First-principles data

| Formula | Symmetry | Case | Functional | Remark | Result |
|---|---|---|---|---|---|
| In2TeSe | Cm | sheet, 1 layer | PBEsol+D3 | doubtful | IP 5.6 eV |
| Te2GeO6 | P21/c | (010) surface, 6.9 Å film | HSE06@PBE | - | calculated band gap 3.7 eV |
| MgSnP$_2$ | P3m1 | C incorporated on the P sublattice (next to 1 Mg and 3 Sn), 1 in 18 | DFT (PBE) | - | unit cell dimension a 4.120 Å; c-axis lattice parameter 6.804 Å; average nearest-neighbor distance at the 4-coordinate dopant site 2.270 Å; relative variation of the volume per atom -2.728 % |
| (0001)-oriented ReRu$_3$ surface | P6$_3$/mmc | 6.4 Å film | DFT (PBEsol) | - | surface energy per unit area 3.1 J/m^2 |